atomic F adsorbed on α-quartz SiO2(10-10) with 7.6 vicinal silanols per nm², θ = 0.76 nm⁻² / ωB97M-V//r2SCAN+rVV10 (remark: the same calculation in r2SCAN+rVV10 missed its lab check) / adsorption energy (negative if bound): -0.53 eV / adsorption energy (against half a free F2 molecule): 0.28 eV
TaF5 adsorbed on fluorinated α-Al2O3(0001), with 15.3 bridging F per nm², coverage 0.73 per nm², intact / ωB97M-V//r2SCAN+rVV10 (remark: not checked against measurements; counts from the monomer, though the vapour can be largely dimers) / adsorption energy (negative if bound): -0.35 eV